Ta (space group P42/mnm), S migration by the interstitial mechanism
functional: PBEsol on rescaled r2SCAN geometries
remark: not checked against measurements
diffusion barrier along [001] without ZPE correction: 1.03 eV
diffusion barrier along [001] with r2SCAN zero-point correction: 1.02 eV

HfSiO4 (space group I41/amd), B on Si's site next to Si on Hf's site, charge -1, Cs symmetry
functional: r2SCAN meta-GGA
average B–O bond length (2 bonds of the defect B, 96-site supercell, single k-point): 1.447 Å
net spin magnetic moment: 0 μ_B

wurtzite Al<sub>0.75</sub>Sc<sub>0.25</sub>N co-doped with Mg (8.33% of cation sites) and Si (8.33% of cation sites), stress-free, one quasi-random Al28Sc12Si4Mg4N48 cell, lowest unconstrained path found for polarization reversal in 48 formula units
functional: DFT (PBEsol)
remark: not checked against measurements
ΔE<sub>sw</sub> (switching barrier): 61.4 meV per formula unit

Mo3Si (space group Pm-3n), Ti migration by the interstitial mechanism
functional: optB86b-vdW on r2SCAN geometries
remark: not checked against measurements
3D migration barrier: 0.98 eV
solution energy at the highest saddle point, relative to bulk Ti: 7.17 eV
true interstitial energy above the ground-state configuration on a host lattice site: 0.11 eV
interstitial migration energy E<sub>m</sub> along a path that never takes a substitutional site: 0.88 eV

zinc-blende GaAs, W dopant on a Ga site, charge -1, atom: W with 4 As at 2.42 to 2.43 Å, part of the defect
functional: r2SCAN ΔSCF
remark: such values missed their lab check, which had only other elements; one k-point can split like atoms by about 0.3 eV
ΔE<sub>B</sub>(W 4f) relative to W_i (q = 0): -0.32 eV
initial-state term of ΔE<sub>B</sub>(W 4f) (reference: interstitial W, defect charge 0): -0.33 eV
W 4f XPS shift due to final-state effects (referenced to interstitial tungsten in the 0 charge state): 0.01 eV

aqueous [Ce(NO2)(H2O)7]²⁺, distorted capped square antiprismatic, doublet, ligand bound by 2 O; ligand, in any protonation state: nitrite
functional: ωB97M-V/SMD//B3LYP-D4 with no outer waters
IAO-derived charge on the cerium atom: 1.48 e
IAO fragment charge of the NO<sub>2</sub> ligand: -0.64 e
mean IAO charge of the aqua ligands: 0.17 e
IAO partial charge of the most positively charged hydrogen atom: 0.430 e
spin population at the Ce center: 1.01

bond-breaking step that turns adsorbed CH<sub>3</sub> into adsorbed CH<sub>2</sub> plus hydrogen adatom on Co/Si-terminated CoSi<sub>2</sub>(110)
functional: harmonic transition-state theory on RPBE//rev-vdW-DF2
log₁₀ of the forward rate constant k<sub>f</sub> (s⁻¹) at 200 °C: 5.9
log₁₀ of the forward rate constant k<sub>f</sub> (s⁻¹) at 300 °C: 7.1
log₁₀ of the forward rate constant k<sub>f</sub> (s⁻¹) at 400 °C: 7.9
log10 of the site-normalized backward rate constant in s⁻¹ at unit coverages, 300 °C: 7.4

the reaction PF2* → PF* + F* on Al-terminated NiAl(100)
functional: r2SCAN+rVV10//rev-vdW-DF2
remark: not checked against measurements; an adsorbate has partly split
reaction energy with each species adsorbed separately: -1.29 eV

S at the site of a nitrogen dangling bond with three Ga neighbours, near the interface of SiO<sub>2</sub> grown on the polar faces of GaN, 1.1 Å into the GaN from interface 2, the N face, (000-1), of GaN against SiO2
functional: HISS
remark: one site in one model; a metastable level in HSE06; the defect moves or rebonds away from this site; the same calculation in HSE06 missed its lab check
(+2/+1) charge transition level above the VBM of GaN: 1.82 eV

rutile TiO2 with 1 Sc for Ti and 1 Sb for Ti in 16 formula units, lowest arrangement found, stress-free, space group Fmm2
functional: r2SCAN+rVV10
remark: not checked against measurements; its symmetry isn't settled
normalized projection of the VBM onto O atoms: 0.97
proportion of the conduction band edge derived from titanium states: 0.95

reaction Rh(acac)(cod)* → Rh(acac)* + cod* on Rh(211) precovered with 1.1 acac per nm², 1.78 nm² cell, acac: acetylacetonate, cod: 1,5-cyclooctadiene
functional: r2SCAN+rVV10//rev-vdW-DF2
remark: the same calculation in rev-vdW-DF2 missed its lab check on clean surfaces' barriers; the barrier may be far too high, as the path may not begin at the reactant's lowest pose; close to its periodic image, so may depend on the cell's size; the clean surface was searched harder than the layer; DFT didn't follow the whole path; the slab's lower magnetic state isn't used
transition-state energy relative to that on the clean surface, both referenced to the gas phase: 0.65 eV

initially bare GaN(10-10), after adsorbing 18.3 H per nm², reaction H(g) → H(surface), 0.99 nm² cell
functional: RPBE//r2SCAN+rVV10
remark: not checked against measurements; a rebuilt layer, which a real surface needn't reach
average reaction energy from zero to this coverage: -2.73 eV